Computed values

When monoclinic Sb4SeSTe4 (Pm, #6) is calculated with rev-vdW-DF2, the enthalpy of formation is -0.16 eV/atom.

As measured, HgO (Pnma) has a formation enthalpy of -90.83 kJ/mol (yellow, orthorhombic, 298 K). When montroydite (HgO) (Pnma, #62) is calculated with LDA (remark: doubtful: it relaxed to a cell whose proportions differ from the given one's by over 8%), the enthalpy of formation is -0.86 eV/atom.

We ran MS1 on monoclinic Fe4VTa3P4 (Pm, #6) (remark: doubtful: it includes the strain energy of another functional's geometry) and found that its enthalpy of formation is -0.72 eV/atom.

When monoclinic Li8Te3SeO16 (P2, #3) is calculated with SCAN, the enthalpy of formation is -1.68 eV/atom.

When orthorhombic FeV3N (Cmcm, #63) is calculated with MACE-MPA-0 (machine-learned potential), the enthalpy of formation is -0.57 eV/atom.

When hexagonal AlNiTh (P-62m, #189) is calculated with HSE06 (remark: doubtful: it includes the strain energy of another functional's geometry), the enthalpy of formation is -0.65 eV/atom.

When Au3TaSe3S (R3m) is calculated with r²SCAN, the enthalpy of formation is -0.38 eV/atom.

When monoclinic Ru3OsTa4 (C2, #5) is calculated with rMS-RPBEl (remark: doubtful: it includes the strain energy of another functional's geometry), the enthalpy of formation is -0.22 eV/atom.

When trigonal CuYMgP2 (P3m1, #156) is calculated with WC (remark: doubtful: it includes the strain energy of another functional's geometry), the enthalpy of formation is -0.93 eV/atom.

When CdSnSCl2 (Cmcm) is calculated with rev-vdW-DF2, the enthalpy of formation is -1.00 eV/atom.

We ran HSE06 on Ta5W2 (R-3m) (remark: doubtful: it includes the strain energy of another functional's geometry) and found that its enthalpy of formation is -0.07 eV/atom.

When Co3Si (I4/mcm) is calculated with SevenNet-0 (machine-learned potential) (remark: doubtful), the enthalpy of formation is -0.30 eV/atom.

We ran SevenNet-0 (machine-learned potential) on Y3As2Bi (P-3m1) and found that its enthalpy of formation is -1.33 eV/atom.

When tetragonal Ga2SiS (I-42d, #122) is calculated with PBEsol, the enthalpy of formation is -0.27 eV/atom.

When monoclinic TiCaF6 (C2/m, #12) is calculated with PBEsol, the enthalpy of formation is -3.66 eV/atom.

When monoclinic In7AlHg2Sb8Te2 (Pm, #6) is calculated with r²SCAN, the enthalpy of formation is -0.23 eV/atom.

We ran SevenNet-0 (machine-learned potential) on monoclinic CuMg3S2Te2 (C2, #5) and found that its enthalpy of formation is -0.85 eV/atom.

When CrAu8Ag2 (P-1) is calculated with r²SCAN (remark: not the ground state), the enthalpy of formation is -0.05 eV/atom.

When trigonal Ga2Nb4BC (P-31m, #162) is calculated with BEEF-vdW, the enthalpy of formation is -0.54 eV/atom.

We ran r²SCAN on Mg4Pd5Au (P4/mmm) and found that its enthalpy of formation is -0.63 eV/atom.

We ran N12 on tetragonal AlPt2CaSi (P4/nmm, #129) (remark: doubtful: it includes the strain energy of another functional's geometry) and found that its enthalpy of formation is -0.94 eV/atom.

We ran LDA on NaLiMnBr2Cl2 (Pm) (remark: doubtful: it includes the strain energy of another functional's geometry) and found that its enthalpy of formation is -1.45 eV/atom.

When CuSn2 (Pnma) is calculated with LDA, the enthalpy of formation is 0.07 eV/atom.

We ran PET-OMAD-S (machine-learned potential) on cubic SnZnRhRu (F-43m, #216) and found that its enthalpy of formation is -0.33 eV/atom.